Task: estimate the r2SCAN result for monoclinic Ba5C6Y in C2/m.
Answer: electronic DOS in a window of about ±0.4 eV centered on the Fermi energy 1.071 states/eV per atom

Task: estimate the mTASK result for Mn2CP2O2 in C2/m.
Answer: electronic DOS in a window of about ±0.4 eV centered on the Fermi energy 0.274 states/eV per atom and largest atomic spin magnetic moment 4.053 μ_B

Task: estimate the HISS result for orthorhombic C5GeSi4Sn2 in Pmm2 (at 15 GPa).
Answer: electronic DOS in a window of about ±0.4 eV centered on the Fermi energy 0.043 states/eV per atom

Q: What does SOGGA give for cubic FeInRh2 in Fm-3m?
A: The electronic DOS in a window of about ±0.4 eV centered on the Fermi energy is 1.009 states/eV per atom, the spin polarization near the Fermi level is -75.36 %, the largest atomic spin magnetic moment is 3.225 μ_B, the MAE per atom (> 0 for easy axis) is 0.000 meV per atom, the uniaxial magnetocrystalline anisotropy constant Ku (positive for easy axis) is 0.000 MJ/m³ and the orbital moment m_orb of the most strongly magnetic element is 0.093 μ_B.

Task: estimate the HSE06 result for monoclinic Cu2Sn2Te3 in P21/c (at 1 GPa).
Answer: electronic DOS in a window of about ±0.4 eV centered on the Fermi energy 0.176 states/eV per atom

Q: What does HSE06 give for tetragonal Fe7Pt9 in I4/mmm (remark: not the ground state)?
A: The electronic DOS in a window of about ±0.4 eV centered on the Fermi energy is 0.283 states/eV per atom, the spin polarization near the Fermi level is 6.92 % and the largest atomic spin magnetic moment is 3.620 μ_B.

Q: What does PBEsol give for tetragonal CoGe4Ni3Ti4 in I-42m?
A: The electronic DOS in a window of about ±0.4 eV centered on the Fermi energy is 0.623 states/eV per atom.

Q: What does optPBE-vdW give for orthorhombic Au3CoIn3Sn in Pmm2 (↑↓↑↓ spin stacking of (100) planes)?
A: The electronic DOS in a window of about ±0.4 eV centered on the Fermi energy is 0.571 states/eV per atom and the largest atomic spin magnetic moment is 0.000 μ_B.

Task: estimate the HSE06 result for MoCu3S4 in P-42m.
Answer: electronic DOS in a window of about ±0.4 eV centered on the Fermi energy 0.252 states/eV per atom

Q: What does PBEsol give for monoclinic Nb12O29 ((100) in-plane biaxial strain of -0.8%)?
A: The electronic DOS in a window of about ±0.4 eV centered on the Fermi energy is 0.177 states/eV per atom, the total energy per atom referenced to zero strain is 1.582 meV per atom and the half-trace of the in-plane stress tensor (compression negative) is -2.243 GPa.

Task: estimate the OFR2 result for tetragonal CuO3Sn2 in P4mm (+1.5% [110] uniaxial strain).
Answer: electronic DOS in a window of about ±0.4 eV centered on the Fermi energy 0.275 states/eV per atom

Q: What does HSEsol give for monoclinic ordered Ta0.25Nb0.75AsSe in C2 (at 2.5 GPa)?
A: The electronic DOS in a window of about ±0.4 eV centered on the Fermi energy is 0.396 states/eV per atom.

Q: What does r2SCAN give for Nb3Co8Pt in P3m1 (at 12 GPa)?
A: The electronic DOS in a window of about ±0.4 eV centered on the Fermi energy is 1.097 states/eV per atom, the spin polarization near the Fermi level is -26.72 % and the largest atomic spin magnetic moment is 1.656 μ_B.

Task: estimate the HSE06 result for Co6GaAl5 in Cmmm (+1% biaxial strain in the (001) plane, other dimensions held).
Answer: electronic DOS in a window of about ±0.4 eV centered on the Fermi energy 0.273 states/eV per atom, total energy per atom referenced to zero strain 3.304 meV per atom and half-trace of the in-plane stress tensor (compression negative) 4.671 GPa

Q: What does PBEsol give for CrV2S4 in P-1?
A: The electronic DOS in a window of about ±0.4 eV centered on the Fermi energy is 0.584 states/eV per atom and the largest atomic spin magnetic moment is 2.133 μ_B.

Q: What does r2SCAN give for tetragonal As2ScZn4 in P42/mnm?
A: The electronic DOS in a window of about ±0.4 eV centered on the Fermi energy is 0.464 states/eV per atom.

Task: estimate the BLYP result for monoclinic CoNi3Sn6Y in Cm ((001) in-plane biaxial strain of -3%).
Answer: electronic DOS in a window of about ±0.4 eV centered on the Fermi energy 0.575 states/eV per atom

Task: estimate the r2SCAN+rVV10 result for rhombohedral Co4NiSi9W in R3m.
Answer: electronic DOS in a window of about ±0.4 eV centered on the Fermi energy 0.304 states/eV per atom

Q: What does BEEF-vdW give for trigonal Se3Te5Ti3V in P3m1?
A: The electronic DOS in a window of about ±0.4 eV centered on the Fermi energy is 0.596 states/eV per atom, the spin polarization near the Fermi level is 4.06 % and the largest atomic spin magnetic moment is 1.077 μ_B.

Task: estimate the EV93 result for triclinic Se6SnTe2Zr3 in P1.
Answer: electronic DOS in a window of about ±0.4 eV centered on the Fermi energy 0.217 states/eV per atom

Task: estimate the r2SCAN result for tetragonal CoFeRu4Sc6 in P4/mmm (+3% [100] uniaxial strain).
Answer: electronic DOS in a window of about ±0.4 eV centered on the Fermi energy 0.682 states/eV per atom, spin polarization near the Fermi level -29.15 % and largest atomic spin magnetic moment 2.722 μ_B

Task: estimate the r2SCAN result for orthorhombic AuCo4Cu5Hf6 in Amm2 (at 8 GPa).
Answer: electronic DOS in a window of about ±0.4 eV centered on the Fermi energy 0.669 states/eV per atom

Q: What does HSE06 give for orthorhombic CoFe3Ni8 in Cmmm (+1.5% biaxial strain parallel to (001), zero out-of-plane strain)?
A: The electronic DOS in a window of about ±0.4 eV centered on the Fermi energy is 0.216 states/eV per atom, the spin polarization near the Fermi level is 1.30 %, the largest atomic spin magnetic moment is 3.492 μ_B, the total energy per atom referenced to zero strain is 5.754 meV per atom and the half-trace of the in-plane stress tensor (compression negative) is 5.362 GPa.

Task: estimate the PBEsol result for orthorhombic IrV11 in Immm.
Answer: electronic DOS in a window of about ±0.4 eV centered on the Fermi energy 1.220 states/eV per atom, G_VRH 62.61 GPa, modulus of elasticity (Hill average) 171.4 GPa, ν (Hill average) 0.369, vL (polycrystal) 6.116 km/s and S-wave velocity of the polycrystalline material 2.790 km/s

Q: What does LDA give for tetragonal Ag12In3Sn in P4/mmm?
A: The electronic DOS in a window of about ±0.4 eV centered on the Fermi energy is 0.299 states/eV per atom.

Q: What does r2SCAN give for Nb4V4Ru4Al3Ga in P-43m?
A: The electronic DOS in a window of about ±0.4 eV centered on the Fermi energy is 0.176 states/eV per atom, the spin polarization near the Fermi level is -27.34 % and the largest atomic spin magnetic moment is 2.333 μ_B.

Q: What does PBEsol give for rhombohedral O12Sc6Ta in R-3?
A: The electronic DOS in a window of about ±0.4 eV centered on the Fermi energy is 0.581 states/eV per atom.

Task: estimate the r2SCAN+rVV10 result for Cu2Cr3NbS8 in R-3m.
Answer: electronic DOS in a window of about ±0.4 eV centered on the Fermi energy 0.207 states/eV per atom, spin polarization near the Fermi level 20.10 % and largest atomic spin magnetic moment 2.846 μ_B

Q: What does rVV10 give for monoclinic ordered MoSe0.5Te0.25S1.25 in Cm (in the Zr4Se2TeS5 lattice)?
A: The electronic DOS in a window of about ±0.4 eV centered on the Fermi energy is 0.754 states/eV per atom.

Task: estimate the rSCAN result for cubic Bi4Cd3Cu4Ge in P-43m.
Answer: electronic DOS in a window of about ±0.4 eV centered on the Fermi energy 0.339 states/eV per atom

Q: What does r2SCAN give for Cr2B in Fddd (+3.6% biaxial strain in the (001) plane, other dimensions held)?
A: The electronic DOS in a window of about ±0.4 eV centered on the Fermi energy is 0.807 states/eV per atom, the total energy per atom referenced to zero strain is 52.41 meV per atom and the half-trace of the in-plane stress tensor (compression negative) is 23.12 GPa.

Q: What does HSE06 give for monoclinic HfN4VZr2 in C2 (ferromagnetic configuration)?
A: The electronic DOS in a window of about ±0.4 eV centered on the Fermi energy is 0.202 states/eV per atom, the spin polarization near the Fermi level is -12.02 % and the largest atomic spin magnetic moment is 2.125 μ_B.